Calculated properties

Formula; Space group; System; Theory; Remark; Isotropic hyperfine constant a of yttrium-89 [MHz]; Anisotropic ⁸⁹Y hyperfine parameter b (A∥ = a + 2b) [MHz]
cubic O₃Y₂; #206; Al substituting for Y paired with Al substituting for Y, charge +1, spin 1/2, on the Y site with 6 O at a mean 2.28 Å and the Y site with 6 O at a mean 2.28 Å, about C1 symmetry, nucleus: Y with 6 O at 2.22 to 2.38 Å, 4.68 Å from the atom with the most spin; r2SCAN on HSE06 geometries; "a lower, rearranged state exists; the isotropic part lacks core polarization"; -2.13; -1.14